First-principles data

I4/mmm Y2BiO2(001) on P21/m HfSe3(001) was studied in r2SCAN+rVV10 with HSE06 band edges (remark: this method failed a lab check: a barrier's change between two metals on one substrate), where its barrier height ΦBn equals -0.01 eV and its barrier height ΦBp equals 0.84 eV. a cubic LiBr(100)/tetragonal Rb2CaH4(001) junction was studied in r2SCAN+rVV10 with HSE06 band edges, where its valence band discontinuity ΔEv (positive if higher in LiBr) equals -0.60 eV and its conduction band discontinuity ΔEc (positive if higher in LiBr) equals 1.11 eV. N substituting for Si at the PtSi(001)/Si(001) interface (at a coverage of 0.84 × 10¹⁴ atoms cm⁻²) was studied in HSE (remark: another sort of site lies lower; this method puts another site lower; an idealized interface; the same calculation in r2SCAN failed its lab check), where its relative energy (Si site in the 3rd Si atomic layer vs. main interface site) equals 0.81 eV, its substitutional impurity energy in the first atomic plane of silicon, referenced to the principal interfacial site equals -0.08 eV, its energy of an interstitial at the interface relative to the main interface site equals -1.36 eV, its total energy with the impurity replacing Si in the first atomic layer of PtSi minus that with it at the main interface site equals 0.00 eV and its E(Si site, bulk PtSi) − E(main interface site) equals 2.70 eV. a cuprite Cu2O(111)/cubic SnF3(111) junction was studied in r2SCAN+rVV10 with HSE06 band edges, where its valence band discontinuity ΔEv (positive if higher in Cu2O) equals 2.33 eV and its conduction band discontinuity ΔEc (positive if higher in Cu2O) equals 0.31 eV. Within r2SCAN+rVV10 with HSE06 band edges, cubic LiZn(111) on a tetragonal WO3(001) substrate (remark: this method failed a lab check: a barrier's change between two metals on one substrate) is found to have a barrier height ΦBn of -0.81 eV and a barrier height ΦBp of 2.48 eV. Within r2SCAN+rVV10 with HSE06 band edges, Pm-3m YPd3(110) on P3221 SiO2(01-11) (remark: this method failed a lab check: a barrier's change between two metals on one substrate) is found to have a barrier height ΦBn of 3.11 eV and a barrier height ΦBp of 4.75 eV. the interface between amorphous Sc0.6Al0.4O1.5 and Si was studied in dielectric-dependent PBE0 (remark: a learned potential made the glass; this method failed its lab check), where its calculated electronic band gap of the insulating layer equals 6.452 eV. Re3B on 4H-SiC(000-1) was studied in r²SCAN, where its interfacial energy σ equals 2.62 J m-2.